clean Si(001)-(2×1) surface, band of the rock of CH3 bonded to Si (mixed with the wag of SiH2 bonded to C and Ge; 2 modes per cell) at the reacting site after the step SiH3CH3(g) → SiH2CH3* + H* (at neighbouring atoms of two dimers in one row (bare Ge and bare Ge)), slab model with a cell area of 2.4 nm² by rev-vdW-DF2 (remark: not checked against measurements; the product may have lower forms) => out-of-plane IR intensity per cell 87 km/mol
α-cristobalite SiO2(101) surface with 4.9 single silanol groups per nm², band of the Si-O stretch of O bonded to Ga and Si (one mode per cell) at the reacting site after the step O-H* + GaMe3 → O-GaMe2* + CH4, slab model with a cell area of 1.6 nm² by r2SCAN+rVV10 (remark: not checked against measurements; the product may have lower forms) => out-of-plane IR intensity per cell 190 km/mol
hydroxylated wurtzite ZnO(0001), with 5.6 bridging OH per nm², band of the bend of OH bonded to three Zn (the lower in wavenumber of 2 such; one mode per cell) at the reacting site after the step O-H* + SiMe3(NMe2) → O-SiMe3* + HNMe2, 1.1 nm² cell by PBEsol (remark: not checked against measurements; the slab has an unscreened polarization field; the product may have lower forms) => out-of-plane IR intensity per cell 2.7 km/mol
β-Si3N4(0001) with 6.0 NH2 and 6.0 NH per nm², band of the N-N stretch of NH2 bonded to N (mixed with the skeletal bend at Mo bonded to four F and two N; one mode per cell) at the reacting site after the step N-MoF5* + N2H4 → N-MoF4(NHNH2)* + HF (earlier: MoF6 binds at N-H and loses F as HF; one surface proton had also moved), 1.5 nm² cell by r2SCAN+rVV10 (remark: not checked against measurements; the product may have lower forms) => out-of-plane IR intensity per cell 1.8 km/mol
hydroxylated (-111)-oriented monoclinic HfO2 surface with 2.3 × 10¹⁴ terminal and 2.3 × 10¹⁴ bridging OH per cm², band of the torsion of OH bonded to Hf (one mode per cell) at the reacting site before the step O-H* + HfBr4 → O-HfBr3* + HBr, slab model with a cell area of 1.3 nm² by PBEsol (remark: not checked against measurements) => out-of-plane IR intensity per cell 39 km/mol